Pt6Zn8Al intermetallic in R-3, (10-11) surface plane, 11.7-Å-thick slab | PBEsol | work function: 4.66 eV
ordered Ba0.5Sr0.5Mg5Ni2 in C2/m | PET-OMat-S (machine-learned potential) | VRH shear modulus G: 20.17 GPa | Hill Young's modulus EH: 51.72 GPa | maximum zone-centre vibrational frequency of the computational cell: 300.5 cm⁻¹ | energy of mixing ΔE_mix (reference states: BaMg5Ni2 and SrMg5Ni2, both in space group Immm): 0.610 meV/atom | Hill-averaged Poisson ratio: 0.282 | longitudinal acoustic velocity (polycrystalline average): 4.503 km s⁻¹
Zr2MoCu intermetallic in Fm-3m, vanadium at the Mo position, 1-in-8 replacement | PBEsol | density of states within about 0.4 eV of the Fermi energy: 0.764 states/eV per atom | degree of spin polarisation around EF: -2.38 % | largest atomic spin magnetic moment: 0.764 μ_B
magnesium lutetium titanium oxide (MgLu2TiO6) in P2_1/c, neutral V(Ti), 40-atom simulation cell, with respect to the elemental phases | PBEsol | ΔEf: 15.33 eV
LiHfZrN3 in C2/m | SCAN (remark: doubtful: it includes the strain energy of another functional's geometry) | E_form: -1.76 eV atom⁻¹
CaMgIn in P4/nmm, (100) surface, 13.4 Å film | HSE06 (remark: doubtful) | density of states within about 0.2 eV of the Fermi energy: 0.406 states/eV per atom
eta-AuSn4(010) surface in Ccce, 17.6-Å-thick slab | PBEsol | E_surf: 0.50 J/m²
ScSbO4 in P2_1/c | AM05 | calculated largest Eg near the Fermi energy: 2.413 eV | calculated occupied-unoccupied gap: 2.413 eV
MoRhPt intermetallic in I4mm, (110) surface plane, 7.7-Å-thick slab | PBEsol | calculated bandgap energy: 0.00 eV
yttrium aluminum oxide (Y6Al2O) in Fm-3m, (111) surface plane, 21.8-Å-thick slab | r2SCAN | E_surf: 1.15 J/m²
Ca3Gd4O9 in R3, Na substituting for Ca (site 2 of 3), 1 in 6 | r2SCAN | net spin magnetization integrated over the cell: 55 μ_B | largest atomic spin magnetic moment: 6.919 μ_B
nickel oxide (Ni5O8) in C2/m | PBEsol (remark: not the ground state) | density of states within about 0.4 eV of the Fermi energy: 0.519 states/eV per atom | degree of spin polarisation around EF: -16.30 % | largest atomic spin magnetic moment: 0.969 μ_B